Computed values

## Sc2CuAgTe4 (Ima2)
WC results
remark: doubtful: it includes the strain energy of another functional's geometry
enthalpy of formation: -0.73 eV/atom

## HfZrTi2Pd4Cu4Ga4 (I-42m)
PET-OMat-S (machine-learned potential) results
bulk modulus B: 141 GPa

## Al8Pb (I4/mmm)
DFT-r2SCAN results
atomic volume: 17.9 Å^3/atom

## D022-type Ni3Al
DFT-HSE06 results
DOS within ~0.2 eV of EF: 0.457 states/eV per atom
mean magnitude of the group velocity on the Fermi surface: 4.495 10⁵ m/s
VRH shear modulus G: 67.93 GPa
E_VRH: 182.4 GPa
E − E(Pm-3m): 124.3 meV per atom
ν (Hill average): 0.343
experiment: Ni3Al (L1_2, Pm-3m): Poisson's ratio 0.3; Ni3Al (Pm-3m): Young's modulus 203.1 GPa (polycrystal, 298 K); Ni3Al (γ', Pm-3m): shear modulus 77 GPa (polycrystalline average)

## Nb6GeSb (Pm-3)
DFT-r2SCAN results
remark: doubtful: the average over energy may be far from the value at the Fermi level itself, and can even change the other way
DOS within ~0.2 eV of EF: 1.099 states/eV per atom

## monoclinic Ti2P2O9 (P21/c), -0.8% axial strain in the [010] direction
DD-RSH-CAM results
calculated band gap: 7.44 eV

## Cd3Zn2Se4Te (R3m)
HISS+SOC results
calculated smallest valence-to-conduction band gap at the same k-point: 0.743 eV
hole eff. mass (directional harmonic avg.): 0.293 m_e

## LaFe3O4 (Pm-3n), on the lattice of LaAg3O4
TM results
net magnetic moment μ: 1.38 μB/atom